DFT results

Calculations on the reaction N-H* + Hf(NEtMe)4 → N-Hf(NEtMe)3* + HNEtMe (Hf(NEtMe)4 = tetrakis(ethylmethylamido)hafnium) on α-cristobalite SiO2(101) with 4.9 NH2 per nm² (1.63 nm² cell, gas at 10 Pa) with transition-state theory on optB88-vdW//r²SCAN+rVV10 (remark: r2SCAN+rVV10 missed its lab check on sticking probabilities; the slab has a lower form; the surface is metastable, as it has a lower form) yield a log10 of net reaction events per site per second at 150 °C, disregarding competing reactions of 2.9, a log10 of net reaction events per site per second at 250 °C, disregarding competing reactions of 1.3, a log10 of net reaction events per site per second at 350 °C, disregarding competing reactions of 0.2 and a log10 of net reaction events per site per second at 450 °C, disregarding competing reactions of -0.5.